Simulation summary

c-BN, pair made of magnesium substituting for boron and sulfur substituting for nitrogen, charge 0, atom: B with 3 N at 1.54 to 1.55 Å and 1 S at 1.78 Å, 1.8 Å from the defect by r2SCAN ΔSCF (remark: such values missed their lab check, which had only other elements) -> core-level B 1s binding-energy shift (relative to the perfect crystal) -0.28 eV, initial-state part of the B 1s shift (relative to the perfect crystal) -0.07 eV, final-state (screening) part of the B 1s shift (relative to the perfect crystal) -0.21 eV
zinc-blende InP (#216), pair made of boron substituting for indium and the hydrogen interstitial, charge +1, atom: B with 3 P at 1.96 Å, part of the defect by r2SCAN ΔSCF (remark: such values missed their lab check, which had only other elements; one k-point can split like atoms by about 0.3 eV) -> core-level B 1s binding-energy shift (relative to B on In's site at charge 0) 0.00 eV, initial-state part of the B 1s shift (relative to B on In's site at charge 0) 0.30 eV, final-state (screening) part of the B 1s shift (relative to B on In's site at charge 0) -0.30 eV
4H-SiC (P63mc), B on Si's site next to Ge on Si's site, 4H polytype, charge -1, on the Si site with 4 C at 1.89 to 1.90 Å, atom: B with 4 C at 1.74 to 1.79 Å, part of the defect by HSE06 ΔSCF on r2SCAN geometries (remark: such values missed their lab check, which had only other elements) -> core-level B 1s binding-energy shift (relative to B on Si's site at charge -1) -0.03 eV
Si0.5Ge0.5(100), with OH on each dimer's Si and H on its Ge, on alternate sides of the row, B atom (bonded to 3 F, and to O of the surface) of intact adsorbed BF3, coverage 0.82 per nm² by r2SCAN ΔSCF on r2SCAN+rVV10 geometries (remark: not checked against measurements; one random arrangement of the alloy) -> core-level B 1s binding-energy shift (relative to B bonded to 3 F in gaseous BF3) -3.76 eV, initial-state part of the B 1s shift (relative to B bonded to 3 F in gaseous BF3) -1.09 eV, final-state (screening) part of the B 1s shift (relative to B bonded to 3 F in gaseous BF3) -2.67 eV